hexagonal Ba7Br2Cl12 (#174) by r²SCAN + spin-orbit coupling => band gap E_g including spin-orbit coupling (r2SCAN) 5.10 eV
triclinic C14H28N2O6 (#2) by r²SCAN + spin-orbit coupling => band gap E_g including spin-orbit coupling (r2SCAN) 5.53 eV